We ran LDA on barium metatantalate (space group P-31m, #162) and found that its lowest zone-center optical phonon frequency (negative if imaginary) is 10.44 cm-1.